First-principles data

orthorhombic Cu₂SiO₃ (Immm) (no spin) was studied in DFT-HSE06, where its energy of formation equals -1.65 eV/atom.

As measured, GeS2 (amorphous) has a shear modulus of 8.9 GPa and a Young's modulus of 20 GPa. cubic germanium disulfide (Fd3̄m) was studied in r2SCAN+rVV10, where its shear modulus equals 41 GPa and its Young's modulus equals 102 GPa.